DFT results

Formula; Space group; Method; Result
Li4Mn3Ti3Sn2O16; Cm; r2SCAN+U; net magnetic moment μ 0.18 μB/atom
HfNb3Sn2C2; P3m1; DFT (r2SCAN); electronic density of states N(E_F) with SO coupling 0.50 per eV per atom
ZnInON; Pmc2_1; DFT (r2SCAN); ΔE(VB1–VB2) 0.00 eV
Ti4Mo; I4/m; DFT (r2SCAN); N(E_F) 1.37 per eV per atom